DFT results

At the HSE06+D3(BJ) level, rhombohedral Sc$_{2}$Te$_{2}$S (R$\bar{3}$m) (remark: without LO-TO splitting) shows a highest-frequency Γ mode without LO–TO splitting of 301 1/cm.

At the EAM (force field) level, monoclinic Fe$_{2}$CoPd$_{3}$ (P2/m) (remark: without LO-TO splitting) shows a highest-frequency Γ mode without LO–TO splitting of 250 1/cm.